First-principles data

compound & space group & theory & electronic DOS in a window of about ±0.2 eV centered on the Fermi energy [states/eV per atom] & average v$_F$ [10⁵ m/s] & E − E(P63/mmc) [meV atom⁻¹] \\
\hline
PdTe (palladium monotelluride) & Fm$\bar{3}$m & MS2 & 0.575 & 9.913 & 81.22 \\